Computed values

Task: estimate the optB88-vdW//rev-vdW-DF2 result for the reaction SiH3SiH2SiH2* → SiH3SiH2* + SiH2* on Si/Ti-terminated C54-TiSi2(131) (axes a < b < c) (remark: not checked against measurements; a bond is so stretched that an adsorbate may be little more than its pieces; an adsorbate has partly split).
Answer: reaction energy (each species adsorbed separately) -0.72 eV

Q: What does rev-vdW-DF2 give for the reaction CH3NH2* → CH3* + NH2* on Cu(111) (remark: not checked against measurements)?
A: The reaction energy (each species adsorbed separately) is 0.69 eV.

Q: What does ωB97M-V//r²SCAN+rVV10 give for the reaction Ge-H* + Ge2H6 → Ge-GeH2(GeH3)* + H2 on Si0.5Ge0.5(100)-(2×1), with one H on each dimer atom (1.22 nm² cell) (remark: not checked against measurements; one random arrangement of the alloy)?
A: The reaction energy (from the separated reactants to the adsorbed products) is -0.63 eV, the reaction energy (from the separated reactants to the separated products) is -0.55 eV and the desorption energy of the gaseous product is 0.08 eV.

Q: What does RPBE//rev-vdW-DF2 give for the CHCHCHCCH* + O* → CHCCHCHC* + OH* step on the (10-11) surface of Ru (remark: not checked against measurements)?
A: The reaction energy (each species adsorbed separately) is 0.19 eV.